{"formula": "Ag2Ti2VO6(PO4)", "sg": "Pna21", "case": "(201) surface", "xc": "r2SCAN+rVV10", "surface formation energy [J/m^2]": 0.8}
{"formula": "Pb5SeS4", "sg": "I4/m", "case": "(100)-oriented surface", "xc": "r²SCAN", "surface formation energy [J/m^2]": 0.3}
{"formula": "Te4Se", "sg": "P3_121", "xc": "r2SCAN+rVV10", "calculated VBM–CBM gap [eV]": 0.5}
{"formula": "ZrTiO4", "sg": "P2/c", "xc": "r²SCAN", "calculated density [g/cm³]": 5.30, "cohesive energy (E_coh) [eV per atom]": 7.15, "expt.": "ZrTiO4 (orthorhombic, Pbcn): density = 5.15 g/cm³ (theoretical density from unit cell)"}
{"formula": "LiCu2Mn6Te9", "sg": "Cm", "xc": "GGA-PBEsol", "calculated density [g/cm³]": 5.42, "formation energy ΔE_cp relative to the most competing phases [meV atom⁻¹]": 224, "Fermi-level density of states [per eV per atom]": 0.47}
{"formula": "KMoO2F", "sg": "P3_121", "xc": "LDA", "E_f [eV per atom]": -2.5}
{"formula": "TlBa2NbO6", "sg": "I4/m", "case": "(114)-oriented surface", "xc": "r²SCAN", "surface formation energy [J/m^2]": 1.1}
{"formula": "Ba2CeMnO6", "sg": "Fm-3m", "xc": "r²SCAN", "saturation magnetization [T]": 0.00}
{"formula": "rock salt AlN", "case": "(100)-oriented surface", "xc": "r2SCAN+rVV10", "surface formation energy [J/m^2]": 1.8}
{"formula": "tetragonal AgI", "sg": "P4/nmm", "xc": "r2SCAN+rVV10", "calculated density [g/cm³]": 6.27, "formation energy ΔE_cp relative to the most competing phases [meV atom⁻¹]": -94, "cohesive energy (E_coh) [eV per atom]": 2.58, "expt.": "AgI (phase not stated): cohesive energy = 453.23 kJ/mol, or 2.3487 eV per atom (enthalpy of atomisation at 298 K); AgI (α (hexagonal), P63mc): density = 5.683 g/cm³ (303 K)"}
{"formula": "MnCoRuSb", "sg": "F-43m", "xc": "r²SCAN", "volume per atom [Å^3/atom]": 14}
{"formula": "ZnAlGe5P3", "sg": "Imm2", "xc": "r²SCAN", "net magnetization [μ_B/atom]": 0.0}